Computed values

Calculations on atomic F adsorbed on Ir(111), with a quarter layer of O in fcc hollows (2×2) (surface coverage 0.98 /nm²) with r²SCAN+rVV10 yield a surface deformation energy of 0.04 eV, an interaction energy of adsorbate and substrate frozen in their adsorbed geometries of -3.68 eV, a non-local van der Waals contribution to the adsorption energy of -0.10 eV, a change in zero-point energy upon adsorption of 0.05 eV and a highest harmonic vibrational frequency of the adsorbate of 531 cm⁻¹.